We ran r²SCAN on the (001) surface of CsI3 in Pnma (5.2 Å film) and found that its ionization potential (IP) is 6.27 eV.
When a free-standing 2D crystal of SnGeSb4Se8 is calculated with GGA-PBEsol (remark: doubtful), the ionization potential (IP) is 5.44 eV.
We ran WC on the (0001) surface of alpha-quartz SiO2 in P3221 (5.5 Å film) and found that its ionization potential (IP) is 8.03 eV. Measurements on SiO2 (amorphous) find an ionisation energy of 9.4 eV.
When the SrSbBr(100) surface in #43 (3.7 Å film) is calculated with PBE0@PBE (remark: doubtful: the cells may differ in a second way, such as a distortion that only some of them made, so their differences needn't come from the stated change), the ionization potential (IP) is 5.28 eV.
When the Ag2KSbTe4(100) surface in #121 (11.0 Å film) is calculated with GGA-PBEsol, the ionization potential (IP) is 4.72 eV.
We ran vdW-DF on the (001) surface of ZnWO4 in P2/c (7.5 Å film) and found that its ionization potential (IP) is 7.41 eV.
When the (11-20) surface of ferroelectric LiNbO3 in R3c (10.3 Å film) is calculated with GGA-PBEsol, the ionization potential (IP) is 6.98 eV.
When a free-standing 2D crystal of HgMgI4 in #11 (2 layers) is calculated with HSE06@PBE, the ionization potential (IP) is 6.75 eV.
When a free-standing 2D crystal of Ga8Se5S3 is calculated with PBEsol+D3(BJ), the ionization potential (IP) is 5.98 eV.
We ran r²SCAN on the α-cristobalite-like carbon dioxide(100) surface (8.1 Å film) and found that its ionization potential (IP) is 8.72 eV.
We ran r²SCAN on a (001) slab of rubidium fluoride (RbF) (about 11 Å thick) and found that its ionization potential (IP) is 6.02 eV.
When the (001) surface of GeSiO4 in P-421m (11.2 Å film) is calculated with GGA-PBEsol, the ionization potential (IP) is 6.41 eV.
When a free-standing 2D crystal of brucite (MgH2O2) (1 layer) is calculated with r²SCAN+D4, the ionization potential (IP) is 4.81 eV.
When the AgBa2Sb(110) surface in #225 (8.7 Å film) is calculated with GGA-PBEsol, the ionization potential (IP) is 2.92 eV.
When the GeSi2(11-20) surface in #156 (5.9 Å film, hydrogen-capped) is calculated with HSE03, the ionization potential (IP) is 5.11 eV.
We ran LDA on a sheet of MoSeTe in P63mc (3 layers) (remark: doubtful) and found that its ionization potential (IP) is 5.75 eV.